1. Tl₂SrZn₂S₄ (C2/m, no. 12): DFT (PBEsol) mean distance from the Tl site to its 14 nearest neighbours 3.573 Å